{"compound": "GaAs", "system": "Niᵢ center, electrically neutral, 1x10^20 defects/cc", "method": "HSE06 (partly with r2SCAN force constants) + T-matrix and Boltzmann transport", "remark": "the same calculation in r2SCAN missed its lab check", "κL at 200 K [W m⁻¹ K⁻¹]": 38.6, "κL at 400 K [W m⁻¹ K⁻¹]": 21.6, "κL at 600 K [W m⁻¹ K⁻¹]": 15.1}
{"compound": "ZnInGaO₄", "space_group": "#160", "system": "P_In center, modeled as ordered, 1 x 10^20 defects per cm^3 of charge +2, ignoring phonon scattering by free carriers, mean over all directions", "method": "r2SCAN + T-matrix and Boltzmann transport", "remark": "this method missed its lab check on dopants that give free carriers; the defect's scattering is probably a little low; the real, disordered material conducts heat much less well", "κL at 200 K [W m⁻¹ K⁻¹]": 32.0, "κL at 400 K [W m⁻¹ K⁻¹]": 14.7, "κL at 600 K [W m⁻¹ K⁻¹]": 9.71}
{"compound": "3C-SiC", "space_group": "F-43m", "system": "V on C's site, charge +3, V relaxed off the site, like an interstitial beside a vacancy, no free-carrier scattering, 1e20 defects/cm³", "method": "r2SCAN + T-matrix and Boltzmann transport", "remark": "this method missed its lab check on dopants that give free carriers; the defect's scattering is probably a little low; may not be converged in the phonon mesh", "κL at 200 K [W m⁻¹ K⁻¹]": 249, "κL at 400 K [W m⁻¹ K⁻¹]": 142, "κL at 600 K [W m⁻¹ K⁻¹]": 104}
{"compound": "wurtzite AlN", "space_group": "P63mc", "system": "S on N's site, charge +1, no free-carrier scattering, 1e20 defects/cm³, averaged over directions", "method": "r2SCAN + T-matrix and Boltzmann transport", "remark": "this method missed its lab check on dopants that give free carriers; the defect's scattering is probably a little low", "κL at 200 K [W m⁻¹ K⁻¹]": 326, "κL at 400 K [W m⁻¹ K⁻¹]": 143, "κL at 600 K [W m⁻¹ K⁻¹]": 95.9}
{"compound": "MgO", "space_group": "Fm-3m", "system": "Y on Mg's site, charge +1, no free-carrier scattering, 1e20 defects/cm³", "method": "HSE06 (partly with r2SCAN force constants) + T-matrix and Boltzmann transport", "remark": "the same calculation in r2SCAN missed its lab check on dopants that give free carriers; the defect's scattering is probably a little low", "κL at 200 K [W m⁻¹ K⁻¹]": 59.0, "κL at 400 K [W m⁻¹ K⁻¹]": 30.9, "κL at 600 K [W m⁻¹ K⁻¹]": 20.6}
{"compound": "zinc-blende InP", "space_group": "F-43m", "system": "Cu on In's site, charge -2, no free-carrier scattering, 1e20 defects/cm³", "method": "PBEsol (partly with r2SCAN force constants) + T-matrix and Boltzmann transport", "remark": "the same calculation in r2SCAN missed its lab check on dopants that give free carriers; the defect's scattering is probably a little low; the change in the bonds probably reaches beyond the atoms calculated", "κL at 200 K [W m⁻¹ K⁻¹]": 46.5, "κL at 400 K [W m⁻¹ K⁻¹]": 23.2, "κL at 600 K [W m⁻¹ K⁻¹]": 14.6}
{"compound": "α-Al2O3", "space_group": "R-3c", "system": "P on Al's site, charge -2, P relaxed off the site, no free-carrier scattering, 1e20 defects/cm³, averaged over directions", "method": "PBEsol (partly with r2SCAN force constants) + T-matrix and Boltzmann transport", "remark": "the same calculation in r2SCAN missed its lab check on dopants that give free carriers; the defect's scattering is probably a little low", "κL at 200 K [W m⁻¹ K⁻¹]": 40.6, "κL at 400 K [W m⁻¹ K⁻¹]": 19.3, "κL at 600 K [W m⁻¹ K⁻¹]": 13.4}
{"compound": "zinc-blende GeSi", "space_group": "#216", "system": "Nᵢ center, ordered host, 1×10²⁰ defects per cm³ in charge state -1, excluding free-carrier scattering", "method": "PBEsol (partly with r2SCAN force constants) + T-matrix and Boltzmann transport", "remark": "the same calculation in r2SCAN missed its lab check on dopants that give free carriers; from a small supercell, whose images affect the defect strongly; the real, disordered material conducts heat much less well", "κL at 200 K [W m⁻¹ K⁻¹]": 54.5, "κL at 400 K [W m⁻¹ K⁻¹]": 31.7, "κL at 600 K [W m⁻¹ K⁻¹]": 23.5}
{"compound": "wurtzite ZnO", "space_group": "P63mc", "system": "H on O's site, charge +1, no free-carrier scattering, 1e20 defects/cm³, averaged over directions", "method": "r2SCAN + T-matrix and Boltzmann transport", "remark": "this method missed its lab check on dopants that give free carriers; the defect's scattering is probably a little low; rough, as an atom is too loosely held to be harmonic", "κL at 200 K [W m⁻¹ K⁻¹]": 35.9, "κL at 400 K [W m⁻¹ K⁻¹]": 20.8, "κL at 600 K [W m⁻¹ K⁻¹]": 14.3}
{"compound": "Ge", "system": "Bi_Ge center, q = +1, n_def = 1 × 10²⁰ cm⁻³, no scattering by free carriers", "method": "PBEsol (partly with r2SCAN force constants) + T-matrix and Boltzmann transport", "remark": "the same calculation in r2SCAN missed its lab check on dopants that give free carriers; the host's gap nearly or wholly closes in this functional", "κL at 200 K [W m⁻¹ K⁻¹]": 43.9, "κL at 400 K [W m⁻¹ K⁻¹]": 24.3, "κL at 600 K [W m⁻¹ K⁻¹]": 16.6}